Simulation summary

* tantalum phosphide [I41md, No. 109], free-standing 1.16 nm thick (100) film, 7 monolayers: r²SCAN (remark: magnetic here, unlike the bulk, perhaps spuriously) relaxed interlayer spacing (layers 1 and 2 from the top) 1.585 Å, relaxed interlayer spacing (layers 2 and 3 from the top) 1.692 Å, relaxed interlayer spacing (layers 3 and 4 from the top) 1.667 Å
* surface-fluorinated monoclinic ZrO2(-111) (F coverage: 18.0 atoms/nm²), reaction Zr* + 4 F* + 2 CH3OH(g) → Zr vacancy + ZrF2(OCH3)2(g) + 2 HF(g) at a top Zr atom (originally bonded to already come out onto the surface, 6.4 Å from its site, and has 6 F), rebuilt surface geometry, in-plane cell area 1.33 nm²: ωB97M-V//r2SCAN+rVV10 (remark: r2SCAN+rVV10 missed its lab check on which materials etch; the surface has many rebuilt forms, and lower ones may exist; the surface is metastable, as it has a lower form) overall reaction energy per atom removed 3.32 eV
* gas-phase dissociation ZnCl2(AsH3)⁺ (in loosely held pieces) → ZnCl(AsH3) + Cl⁺: ωB97M-V//ωB97X-D3(BJ) (remark: not checked against measurements; DFT may falsely share the charge between the ion's pieces) dissociation energy at 0 K 8.08 eV
* 4-layer WS2 vdW stack with AbA/BcB/CaC/AcA interlayer registry, bottom-up stacking notation, uppercase anions: rev-vdW-DF2 with spin-orbit coupling (remark: not checked against measurements) valence band maximum relative to the vacuum above (at Γ) -5.409 eV, share of the valence band maximum on layer 1 from the bottom 6 %, share of the valence band maximum on layer 2 from the bottom 33 %, share of the valence band maximum on layer 3 from the bottom 48 %, share of the valence band maximum on layer 4 from the bottom 14 %, conduction band minimum relative to the vacuum above (at 0.53 of the way from Γ to K) -4.419 eV
* isolated Si⁰–Rb⁰ atom pair, lowest electronic state found, relative to the separated-atom limit: scalar-relativistic r2SCAN (remark: not checked against measurements) interaction energy (1.8 Å apart) 5.493 eV, interaction energy (2 Å apart) 2.592 eV, interaction energy (2.2 Å apart) 1.039 eV, interaction energy (2.4 Å apart) -0.312 eV, interaction energy (2.6 Å apart) -1.116 eV
* Al8 Cu4 Lu1 [I4/mmm, No. 139], crystal structure from r2SCAN: r2SCAN+SOC + Boltzmann transport with a constant mean free path (remark: the same calculation in r2SCAN missed its lab check; a component's sign depends on the scattering that is assumed) ordinary weak-field Hall coefficient at 295 K (negative if electron-like) (field along a) 1.75 ×10⁻¹⁰ m³/C, ordinary weak-field Hall coefficient at 295 K (negative if electron-like) (field along c) -0.970 ×10⁻¹⁰ m³/C, ordinary weak-field Hall coefficient at 295 K (negative if electron-like) (averaged over directions) 0.841 ×10⁻¹⁰ m³/C
* thermal ALD of Ru on Ru(0001) from Ru(PF3)5, then O2, then H2, doses: 10 Pa for 2 s then 100 Pa for 10 s then 100 Pa for 10 s, with 5 s purges: a mean-field microkinetic model on optB88-vdW//rev-vdW-DF2 (worse than guessing on published processes) (remark: this model missed its lab check; no growth of Ru; that may be false, as this functional puts deposition too far uphill) net Ru growth per cycle (200 °C) 0.00 atoms/nm², net Ru growth per cycle (300 °C) 0.00 atoms/nm²
* gaseous CH3CHNH2: ωB97M-V//ωB97X-D3(BJ) (remark: not checked against measurements; the ion is at best metastable) adiabatic electron affinity -0.50 eV
* the gas-phase dissociation TaCl2(OMe)⁺ → TaCl(OMe) + Cl⁺: ωB97M-V//ωB97X-D3(BJ) (remark: not checked against measurements; a ground state's spin is unsure; spin-contaminated) dissociation energy at 0 K 10.70 eV
* Co/Si-terminated CoSi2(110) with one Si atom 1.9 Å below the surface replaced by I: rev-vdW-DF2 (remark: this method missed its lab check on pure metals) substitution energy (I taken from gaseous HI minus ½ H2, Si returned to solid Si) 3.12 eV, segregation energy (from the like site 3.8 Å deep, negative if this site is favored) -0.26 eV
* reduced-density amorphous InGaZnO4 (ρ = 4.75 g cm⁻³), O atom (bonded to 2 Ga and 1 Zn; 2.55 Å from the defect) at an O vacancy holding two H (charge 0; as two H on metals; the missing O was bonded to 2 In, 1 Ga and 1 Zn; nearest metals In at 2.0 Å, Ga at 2.3 Å, In at 2.5 Å, Zn at 2.5 Å and Zn at 3.4 Å): HSE06 on r2SCAN geometries (remark: such values missed their lab check; a learned potential made the glass) quadrupole coupling C_Q of ¹⁷O 5.23 MHz
* corundum (aluminum oxide), C substituting for O, defect charge of +2: r²SCAN Bader charge of O (one atom 4.6 Å from the defect's centre) -1.67 e
* zinc-blende InP [F-43m], B on In's site, neutral, 1e20 defects/cm³: r2SCAN + T-matrix and Boltzmann transport (remark: this method missed its lab check) mean phonon-defect scattering rate from the force-constant change alone (0.5 THz) 0.041 ns⁻¹, mean phonon-defect scattering rate from the force-constant change alone (1 THz) 1.0 ns⁻¹, mean phonon-defect scattering rate from the force-constant change alone (1.5 THz) 11 ns⁻¹, mean phonon-defect scattering rate from the force-constant change alone (2 THz) 46 ns⁻¹, mean phonon-defect scattering rate from the force-constant change alone (3 THz) 66 ns⁻¹
* Ge(111), with one H on each top Ge atom, etch step (*Ge)SiHF2 + H2O(g) → *GeH + SiHF2(OH)(g) (H2O breaking the last Si-Ge back bond), 1.25 nm² cell: rev-vdW-DF2//r2SCAN+rVV10 (remark: r2SCAN+rVV10 missed its lab check on barriers) activation barrier (from the adsorbed state) 1.01 eV, transition-state energy (relative to the separated reactants) 0.79 eV, reverse barrier (from the adsorbed products) 1.72 eV, overall barrier (largest rise from any state to a later one, desorption included) 1.01 eV
* WF6 on α-quartz SiO2(0001) with 9.7 geminal silanols per nm², molecular adsorption, coverage 0.70 nm⁻²: r2SCAN+rVV10 net Bader charge on the adsorbate -0.02 e, vacuum level shift on adsorption -0.05 eV
* gallium(III) nitride, complex of a Ga vacancy and H at an interstitial site, charge 0, spin 1, about Cs symmetry, nucleus: Ga with 4 N at 1.93 to 1.95 Å, 1.93 Å from the atom with the most spin, mean of 2 alike, the higher in isotropic coupling's size of 2 such: HSE06 (remark: the isotropic part lacks core polarization) isotropic ⁶⁹Ga hyperfine coupling a -50.8 MHz, axial ⁶⁹Ga hyperfine coupling b (A∥ = a + 2b) -0.38 MHz